DFT results

Calculations on BeZn2STeSe [C2] with WC (remark: doubtful: it includes the strain energy of another functional's geometry) yield an energy of mixing ΔE_mix (reference states: BeZn2SSe2 and BeZn2STe2, both in space group Imm2) of 8.466 meV per atom.